Within rMS-RPBEl, CaAgIn (I4/mmm, no. 139) is found to have a heat of formation of -0.37 eV atom⁻¹. Within SevenNet-0 (machine-learned potential), Ag3AuCu2Sn2 (Amm2) is found to have a lowest zone-center optical phonon frequency (negative if imaginary) of 26.08 1/cm. Within OFR2, HfSiC₂ (P3m1, no. 156) (uniaxially strained by +1% along [0001]) is found to have a volume of 13.1 Å^3/atom. Cu₂TlGaSe₄ (I4̄2m, no. 121) was studied in r2SCAN meta-GGA, where its lowest zone-center optical phonon frequency (negative if imaginary) equals 49.39 1/cm. Al4PAs3 (R3m) (+2% biaxial strain in the (0001) plane, other dimensions held) was studied in DD-r2SCANH, where its theoretical smallest valence-to-conduction band gap at the same k-point equals 2.784 eV. zinc-blende silicon carbide (+1% biaxial strain in (111), no Poisson relaxation) was studied in CAM-B3LYP, where its lowest zone-center optical phonon frequency (negative if imaginary) equals 797.5 1/cm. hexagonal tantalum diboride (uniaxially strained by -3% along [112̄0]) was studied in r2SCAN meta-GGA, where its DOS near E_F (about ±0.2 eV) equals 0.330 states/eV per atom, its avg. Fermi velocity v_F equals 8.955 10⁵ m/s, its strain energy equals 15.27 meV atom⁻¹ and its axial stress under uniaxial loading (tensile positive) equals -18.09 GPa. Ti3WPd2 (Cmmm) (at 4.5 GPa) was studied in HSE06 hybrid DFT, where its lowest zone-center optical phonon frequency (negative if imaginary) equals 91.60 1/cm.